DFT results

An O atom (bonded to 1 In, 1 Ga and 1 Zn; 3.86 Å from the defect) at interstitial H (charge -1; as a hydroxyl; nearest metals Zn at 2.3 Å, Zn at 2.4 Å, Ga at 3.0 Å, In at 3.0 Å and Zn at 3.0 Å) in amorphous InGaZnO4 of low density (5.53 g/cm³) was studied in r2SCAN (remark: not checked against measurements; a learned potential made the glass; metals trap two of the electrons, and in HSE06 such forms are almost never as stable as charge +1; includes a lasting rearrangement of the glass; without the cell's charged background, about 0.2 eV higher per unit of positive charge; with the core hole its sign may differ), where its initial-state O 1s binding-energy shift (relative to its element's mean in the defect-free film) equals -0.12 eV and its initial-state O 1s binding-energy shift (relative to the same atom without the defect) equals -0.32 eV.